Computed values

r²SCAN predicts that lanthanum gallium silicide (La₂GaSi) in P2₁/m has a shear modulus of 39.5 GPa, a Young's modulus of elasticity of 97.1 GPa, a Poisson coefficient of 0.23, a ρ of 5.76 g cm⁻³, a bulk modulus under hydrostatic loading of 60.0 GPa and a universal anisotropy index A^U of 0.34.

r2SCAN+U gives MnAs₂O₆ in P3̄1m a shear modulus of 76.0 GPa, a Young's modulus of elasticity of 196 GPa, a Poisson coefficient of 0.29, a ρ of 5.29 g cm⁻³, a bulk modulus under hydrostatic loading of 141 GPa and a universal anisotropy index A^U of 1.1.

r²SCAN predicts that Ta₄V₉ intermetallic in R3̄m has a shear modulus of 50.3 GPa, a Young's modulus of elasticity of 139 GPa, a Poisson coefficient of 0.38, a ρ of 10.1 g cm⁻³, a bulk modulus under hydrostatic loading of 196 GPa and a universal anisotropy index A^U of 0.05.

r2SCAN+rVV10 predicts that lanthanum gallium selenide (La₅GaSe₄) in I4/m has a shear modulus of 37.1 GPa, a Young's modulus of elasticity of 94.3 GPa, a Poisson coefficient of 0.27, a ρ of 6.23 g cm⁻³, a bulk modulus under hydrostatic loading of 68.4 GPa and a universal anisotropy index A^U of 1.9.

r2SCAN+U predicts that CaMnSiO4 in Pnma has a shear modulus of 50.1 GPa, a Young's modulus of elasticity of 130 GPa, a Poisson coefficient of 0.30, a ρ of 3.47 g cm⁻³, a bulk modulus under hydrostatic loading of 108 GPa and a universal anisotropy index A^U of 0.17. When CaMnSiO4 (Pnma) is measured, the density is 3.48 g/cm³ (glaucochroite).

r²SCAN predicts that CuNa₅O₂Te in P4/mmm has a shear modulus of 16.8 GPa, a Young's modulus of elasticity of 43.7 GPa, a Poisson coefficient of 0.30, a ρ of 3.06 g cm⁻³, a bulk modulus under hydrostatic loading of 35.6 GPa and a universal anisotropy index A^U of 0.62.

r²SCAN predicts that CaCr2Se4 in P2/m has a shear modulus of 35.5 GPa, a Young's modulus of elasticity of 87.7 GPa, a Poisson coefficient of 0.24, a ρ of 4.77 g cm⁻³, a bulk modulus under hydrostatic loading of 54.1 GPa and a universal anisotropy index A^U of 0.74.

r²SCAN gives TiVIr2 in Cmcm a shear modulus of 115 GPa, a Young's modulus of elasticity of 300 GPa, a Poisson coefficient of 0.30, a ρ of 14 g cm⁻³, a bulk modulus under hydrostatic loading of 253 GPa and a universal anisotropy index A^U of 0.25.

r²SCAN predicts that La3Pt2Ge4 in C2/m has a shear modulus of 45.2 GPa, a Young's modulus of elasticity of 116 GPa, a Poisson coefficient of 0.29, a ρ of 8.69 g cm⁻³, a bulk modulus under hydrostatic loading of 88.2 GPa and a universal anisotropy index A^U of 0.21.

r²SCAN predicts that MgPdPt₂ intermetallic in P4/mmm has a shear modulus of 64.2 GPa, a Young's modulus of elasticity of 172 GPa, a Poisson coefficient of 0.34, a ρ of 14.3 g cm⁻³, a bulk modulus under hydrostatic loading of 182 GPa and a universal anisotropy index A^U of 0.77.

r²SCAN gives vanadium selenide (V₅Se₄) in C2/m a shear modulus of 41.8 GPa, a Young's modulus of elasticity of 102 GPa, a Poisson coefficient of 0.22, a ρ of 5.73 g cm⁻³, a bulk modulus under hydrostatic loading of 60.2 GPa and a universal anisotropy index A^U of 0.77.

r2SCAN+rVV10 gives Ge2SeS in Pmc21 a shear modulus of 22.1 GPa, a Young's modulus of elasticity of 53.1 GPa, a Poisson coefficient of 0.20, a ρ of 4.75 g cm⁻³, a bulk modulus under hydrostatic loading of 26.0 GPa and a universal anisotropy index A^U of 1.5.

r²SCAN gives C15 Mo₂Zr a shear modulus of 60.5 GPa, a Young's modulus of elasticity of 164 GPa, a Poisson coefficient of 0.36, a ρ of 8.58 g cm⁻³, a bulk modulus under hydrostatic loading of 196 GPa and a universal anisotropy index A^U of 0.07. Measurements on Mo2Zr (Fd-3m) find a shear modulus of 66.1 GPa (C15 Laves, polycrystal, corrected for porosity, sample contains 5% Mo, pulse-echo ultrasound), a density of 8605 kg/m³ (C15 Laves, polycrystal, X-ray density) and a bulk modulus of 200.4 GPa.

r²SCAN gives SrCa₂Pd₉ intermetallic in R3̄m a shear modulus of 40.9 GPa, a Young's modulus of elasticity of 109 GPa, a Poisson coefficient of 0.34, a ρ of 8.37 g cm⁻³, a bulk modulus under hydrostatic loading of 113 GPa and a universal anisotropy index A^U of 0.28.

r²SCAN gives Sc12Pd6Bi in Im-3 a shear modulus of 25.5 GPa, a Young's modulus of elasticity of 69.3 GPa, a Poisson coefficient of 0.36, a ρ of 5.68 g cm⁻³, a bulk modulus under hydrostatic loading of 80.4 GPa and a universal anisotropy index A^U of 0.20.

r2SCAN+rVV10 predicts that C₁₃H₁₃FN₂OS in P1̄ has a shear modulus of 5.5 GPa, a Young's modulus of elasticity of 14.0 GPa, a Poisson coefficient of 0.27, a ρ of 1.37 g cm⁻³, a bulk modulus under hydrostatic loading of 10.0 GPa and a universal anisotropy index A^U of 1.9.